First-principles data

| formula | symmetry | functional | nearest-neighbour Cu–F distance [Å] | nearest-neighbour Cu–O distance [Å] | nearest-neighbour Mg–F distance [Å] |
|---|---|---|---|---|---|
| Cu6MgOF11 | P1 | r2SCAN+U | 1.86 | 1.91 | 1.93 |